monoclinic ZrO2 (P21/c), fourfold O site
functional: HSE06 hybrid DFT
distance from O to Zr (the 2 nearest Zr): 2.16 Å
stretching force constant between O and Zr (the 2 nearest Zr): 3.3 eV/Å²
distance from O to Zr (the 3rd nearest Zr): 2.25 Å
stretching force constant between O and Zr (the 3rd nearest Zr): 1.0 eV/Å²
distance from O to Zr (the 4th nearest Zr): 2.26 Å
stretching force constant between O and Zr (the 4th nearest Zr): -0.5 eV/Å²